Calculations on Mg2Ag7Al2 (Imm2, orthorhombic) with r²SCAN yield a dNN(Ag–Al) of 2.63 angstrom and a dNN(Mg–Ag) of 2.76 angstrom. With r²SCAN, we obtain for ZrTiCu2 (P4/mmm, tetragonal) a dNN(Ti–Cu) of 2.61 angstrom and a dNN(Zr–Cu) of 2.88 angstrom.